Simulation summary

Task: estimate the LAK result for Au3AsS3 (R3c) (remark: doubtful: it includes the strain energy of another functional's geometry).
Answer: formation enthalpy -0.19 eV atom⁻¹

Q: What does SCAN give for Pt2 S3 Se3 Sn1 (Cm) (remark: doubtful: it includes the strain energy of another functional's geometry)?
A: The formation enthalpy is -0.46 eV atom⁻¹.

Q: What does LAK give for Li6AsPO8 (Pm) (remark: doubtful: it includes the strain energy of another functional's geometry)?
A: The formation enthalpy is -2.42 eV atom⁻¹.

Q: What does WC give for Se5 Te1 (P1) (remark: doubtful: it includes the strain energy of another functional's geometry)?
A: The formation enthalpy is 0.06 eV atom⁻¹.

Q: What does SevenNet-0 (machine-learned potential) give for AuCd3 (Pm-3m)?
A: The formation enthalpy is -0.12 eV atom⁻¹.

Task: estimate the PBEsol result for marshite (copper monoiodide).
Answer: formation enthalpy -0.28 eV atom⁻¹
In the lab, it shows a formation enthalpy of -67.8 kJ/mol (298.15 K).

Q: What does PBEsol give for C1 Ga2 O1 (P3m1)?
A: The formation enthalpy is -0.50 eV atom⁻¹.

Q: What does rSCAN give for Zr2HfNbO8 (I-42m) (remark: doubtful: it includes the strain energy of another functional's geometry)?
A: The formation enthalpy is -3.47 eV atom⁻¹.

Task: estimate the PBE result for Cd4Te3Se (P-43m).
Answer: formation enthalpy -0.44 eV atom⁻¹

Q: What does PBEsol give for La2YNbO7 (Ama2)?
A: The formation enthalpy is -3.44 eV atom⁻¹.

Q: What does MACE-MPA-0 (machine-learned potential) give for As3 La4 N1 (Pm-3m)?
A: The formation enthalpy is -1.28 eV atom⁻¹.

Q: What does LDA give for zirconium chloride (P2/c) (remark: doubtful: it includes the strain energy of another functional's geometry)?
A: The formation enthalpy is -2.01 eV atom⁻¹.
In experiments on it, the formation enthalpy is -980.5 kJ/mol, or -2.032 eV/atom (single crystal, 298 K).

Task: estimate the PBE+D3(BJ) result for ZnCdSi2Bi4 (I-4) (remark: doubtful: it includes the strain energy of another functional's geometry).
Answer: formation enthalpy 0.29 eV atom⁻¹

Task: estimate the PBEsol result for SrCl2 (P-62m).
Answer: formation enthalpy -2.56 eV atom⁻¹
In experiments on SrCl2 (Fm-3m), the formation enthalpy is -829 kJ/mol (298 K).

Q: What does PBE give for B4 Ni3 Os1 (Pm)?
A: The formation enthalpy is -0.21 eV atom⁻¹.

Q: What does PBE give for As4 Au4 Co4 La1 Y1 (Pm) (remark: doubtful: it includes the strain energy of another functional's geometry)?
A: The formation enthalpy is -0.31 eV atom⁻¹.